* HfTi3C3N (R3m), Hf-site Bi, 1 of 4 replaced: r²SCAN lattice constant a 3.134 Å, lattice constant c 30.67 Å, mean distance from the doped site to its 6 nearest neighbours 2.383 Å, change in volume per atom 2.651 %